{"formula": "amorphous SiO₂ with 4.1 OH per 100 Å² of surface", "case": "reaction O-H* + HfCl4 → O-HfCl3* + HCl at a full inhibitor layer of 1,2,4-triazole (bound by triazole + OH* → C2H2N3* + H2O; 3.4 per nm²), less one molecule per cell,, surface cell area 1.45 nm², p = 10 Pa", "xc": "transition-state theory on ωB97M-V//r2SCAN+rVV10", "remark": "not checked against measurements; one patch of a glass that a learned potential made; the slab has a lower form; with estimated vibrations", "lg(r_net / s⁻¹) per site, competing pathways excluded, T = 150 °C": 3.3, "lg(r_net / s⁻¹) per site, competing pathways excluded, T = 250 °C": 4.1, "lg(r_net / s⁻¹) per site, competing pathways excluded, T = 350 °C": 4.1}